Calculated properties

r2SCAN+rVV10 predicts that SnPbO4 (space group P2/c) has a volume of 13 Å³ per atom.

r2SCAN predicts that Er2ZrNi2 (space group R-3) has a volume of 20 Å³ per atom.